First-principles data

When zinc tin nitride (ZnSnN₂) (space group R3̄m) is calculated with GLLB-SC, the computed minimum vertical band gap is 1.543 eV.

We ran SevenNet-l3i5 (machine-learned potential) on Mg₃Al₃Sb₃SO₂ (space group Cm) and found that its cell volume per atom is 22 Å³ per atom.

When NbCu₄ (space group I4/m) is calculated with PBEsol, the cell volume per atom is 13 Å³ per atom.

When ordered InSe₂.₅S₀.₅ (space group P1) (+2% uniaxial deformation along [001]) is calculated with r²SCAN+D3(BJ), the strain energy is 0.943 meV per atom and the uniaxial normal stress (compression negative) is 0.534 GPa.

We ran PBEsol on Sr4Sb2O (space group I4mm) (+2% uniaxial strain along [001], other dimensions held) and found that its lowest zone-center optical phonon frequency (negative if imaginary) is 65.40 1/cm.

When Rb₄RuO₄ (space group C2/m) (strained +3.38% in shear between [100] and [010]) is calculated with PBEsol+SOC, the largest single-site spin moment (m_max) is 1.231 Bohr magnetons and the largest orbital moment magnitude on any atom is 0.035 Bohr magnetons.

When Al₃PAs₂ (space group Imm2) is calculated with r²SCAN (remark: doubtful), the CBM effective mass is 0.32 mₑ.

When In₄NAs₃ (space group Amm2) (-0.75% isotropic strain within the (001) plane) is calculated with r²SCAN, the maximum first-shell bond length around arsenic is 2.689 Å and the εzz (z normal to the (001) plane) is 0.916 %.